r2SCAN + SOC run on PtMn2S6 (C2/m) finished: magnetocrystalline anisotropy K = 0.13 MJ/m³, anisotropy energy E_ani = 0.069 meV per magnetic atom